Simulation summary

compound; space group; lab value; method; remark; formation energy from the elements [eV atom⁻¹]
NbZrCrN3; I4mm; -; DFT-r2SCAN; "not the ground state; doubtful: it includes the strain energy of another functional's geometry"; -1.2
In2PSb; P-4m2, #115; -; PET-OMAD-S (machine-learned potential); -; -0.1
SnO; Cmc21, #36; SnO (P4/nmm): formation enthalpy = -286 kJ/mol (298 K); r²SCAN+rVV10; doubtful: it includes the strain energy of another functional's geometry; -1.3
RuFe; R-3m; -; DFT-PBE; not the ground state; 0.2